Formula; Symmetry; Method; ⟨ħω_p⟩ [eV]
SrCu2P2; I4/mmm; r²SCAN, from the Fermi surface; 2.49
CeBeB; P-62m; r²SCAN, from the Fermi surface; 2.05
Zr6OsPb2; P-62m; r²SCAN, from the Fermi surface; 3.31
Li9Al4; C2/m; r²SCAN+rVV10, from the Fermi surface; 4.10
TiNi2Si2; I4/mmm; r²SCAN, from the Fermi surface; 4.50
RhTe2; Pa-3; r²SCAN, from the Fermi surface; 4.01
LuNiSi2P; Cmmm; r²SCAN, from the Fermi surface; 4.71
PtIrTe3; R-3m; r²SCAN+rVV10, from the Fermi surface; 4.52
WReTe2; P-6; r²SCAN+rVV10, from the Fermi surface; 1.07
Hf3AsSe3; P6_3/m; PBEsol, from the Fermi surface; 2.08
hP16-WB3; -; r²SCAN, from the Fermi surface; 2.89
BaSr; Pm-3m; r²SCAN, from the Fermi surface; 2.31
ScNiAl2; Cmcm; r²SCAN, from the Fermi surface; 4.03
mitrofanovite Pt3Te4; R-3m; r²SCAN+rVV10, from the Fermi surface; 4.47
rhombohedral Cu9S5; -; r²SCAN+rVV10, from the Fermi surface; 2.23
CrSi2-type WAl2; P6_222; r²SCAN, from the Fermi surface; 2.69